With PET-OMat-S (machine-learned potential), we obtain for Co9Nb2Ti (space group Cmmm) a ΔEf of -0.19 eV per atom.
With GGA-PBE, we obtain for YLaS3 (space group P3m1) (remark: doubtful: it includes the strain energy of another functional's geometry) a ΔEf of -2.07 eV per atom.